LiSiB (No. 62) | HSE06 | calculated band gap: 0.26 eV